Simulation summary

* Rh5Ge2Si (Pbam, orthorhombic): vdW-DF2 density of states within about 0.4 eV of the Fermi level 0.515 states/eV per atom
* Fe5Pt3Ni2 (P4/mmm, tetragonal): DFT-r2SCAN density of states within about 0.4 eV of the Fermi level 0.677 states/eV per atom, spin polarisation near the Fermi level -57.46 %, largest spin moment on one atom 3.259 μB
* ScHfIrPd (F-43m, cubic), neutral Hf_Ir defect, periodic cell with 32 atoms: DFT-r2SCAN density of states within about 0.4 eV of the Fermi level 0.735 states/eV per atom
* β-TcCl3: DFT-HSE06 density of states within about 0.4 eV of the Fermi level 0.082 states/eV per atom
* La4InTe3 (I4/mmm, tetragonal), Pb_In defect, 1-in-4 replacement: DFT-HSE06 density of states within about 0.4 eV of the Fermi level 0.346 states/eV per atom
* Pt4GaSi (P4/mmm, tetragonal), Zn_Ga defect, 1-in-4 replacement: DFT-PBEsol density of states within about 0.4 eV of the Fermi level 0.218 states/eV per atom
* Sr2Rh2GeSi (P4mm), Eu substituting for Sr (next to 4 Rh and 4 Si), 1 in 8: PBEsol+U density of states within about 0.4 eV of the Fermi level 0.527 states/eV per atom, spin polarisation near the Fermi level -0.41 %, net spin moment of the cell 7.268 μB, largest spin moment on one atom 6.751 μB
* Zr4InC2Se (P-6m2), Hf substituting for Zr (site 2 of 2), 1 in 16: DFT-PBEsol density of states within about 0.4 eV of the Fermi level 0.254 states/eV per atom
* RbUCuS3 (Cmcm, orthorhombic): DFT-PBEsol density of states within about 0.4 eV of the Fermi level 0.964 states/eV per atom, spin polarisation near the Fermi level 96.91 %, largest spin moment on one atom 1.770 μB
* PrB4 (P4/mbm, tetragonal): DFT-HSE06 density of states within about 0.4 eV of the Fermi level 0.102 states/eV per atom, spin polarisation near the Fermi level -5.13 %, largest spin moment on one atom 1.947 μB
* SnGe11 (R3), As substituting for Ge (site 2 of 7), 1 in 44: r2SCAN+D3(BJ) density of states within about 0.4 eV of the Fermi level 0.145 states/eV per atom
* CaPtZnAl2 (I4mm, tetragonal), Mg_Zn defect, 1-in-9 replacement: DFT-PBEsol density of states within about 0.4 eV of the Fermi level 0.486 states/eV per atom